Computed values

PBE+D3(BJ) predicts that rhombohedral As1 Sb1 Se1 Te2 in R3m has a density of 6.407 g/cm³, a mean distance to the nearest neighbour of 2.885 Å, a lattice constant a of 4.069 Å, a lattice constant c of 28.79 Å and a mean distance from the As site to its 6 nearest neighbours of 2.839 Å.